At the PET-OMat-S (machine-learned potential) level, a neutral Si-on-Ta antisite (site 2 of 2) in Ta2TiSi3C6 (P3m1) (36-atom cell, from the pure elements) shows a formation energy of -0.06 eV. At the r2SCAN level, a neutral barium self-interstitial (Ba_{i}) in Ba3 Pd2 Pt7 (C2/m) (36-atom supercell, referenced to the pure elements) (remark: doubtful: a label or description may not fit the structure that was computed) shows a formation energy of 3.50 eV. According to r2SCAN, a neutral sulfur vacancy (V_{S}) (site 2 of 4) in ordered Cd0.75Zn0.25S (Cc) (32-atom supercell, referenced to the pure elements) has a formation energy of 2.97 eV. At the HSE06 level, a neutral ytterbium vacancy (V_{Yb}) (12-fold site) in Cu4 Si4 Yb3 (C2/m) (33-atom supercell, referenced to the pure elements) (remark: doubtful: it includes the strain energy of another functional's geometry) shows a formation energy of 3.15 eV.